Crystal; Space group; Theory; Result
C₇Si; P-43m, #215; PET-OMat-S (machine-learned potential); "highest Γ-point phonon frequency of the simulation cell 1197 cm-1; alloy formation energy referenced to the Fd-3m phases of silicon and carbon 419.6 meV per atom"
ordered Al₀.₇₅Ga₀.₂₅P; P-43m, #215; GFN1-xTB (tight binding); "highest Γ-point phonon frequency of the simulation cell 369.1 cm-1; energy relative to the composition-weighted average of AlP and GaP in their F-43m forms -35.37 meV per atom"
alpha-MoNa₂O₄; -; r2SCAN meta-GGA; highest Γ-point phonon frequency of the simulation cell 909.8 cm-1
BaCa₅LiN₂Na; Amm2, #38; PET-OMAD-S (machine-learned potential); "highest Γ-point phonon frequency of the simulation cell 516.0 cm-1; energy relative to the composition-weighted average of NaLiBa₆N₂ and NaLiCa₆N₂ in their P-6m2 forms 12.20 meV per atom"